| Compound | Space group | System | Method | E_surf [J/m^2] |
|---|---|---|---|---|
| Nb2Se | P4/ncc | (001) surface | r²SCAN+rVV10 | 0.21 |
| Mn3Pt7Au2 | C2221 | (010) surface | r2SCAN | 1.61 |
| SrCaAgIO6 | Pc | (011) surface | r2SCAN | 0.74 |
| triclinic (NH₄)₃RbSn₄Cl₁₂ | P1 | (1-10) slab | r2SCAN | 0.14 |
| tetragonal magnesium zinc hafnium oxide (MgZnHfO₄) | P4₁22 | (001) slab | r2SCAN | 1.36 |
| orthorhombic intermetallic Mn₂Ni₂Sn₃ | Pnma | (102) slab | r2SCAN | 1.07 |
| NaTl5Sr9O12 | P31m | (10-10) surface | r²SCAN+rVV10 | 0.96 |
| rhombohedral intermetallic Y₂Os₃Ir | R-3m | (10-11) slab | r2SCAN | 2.28 |